Simulation summary

CrMnPBi (P3m1) / PET-OMat-S (machine-learned potential) / lowest optical phonon frequency at Γ (imaginary shown as negative) 89.78 cm⁻¹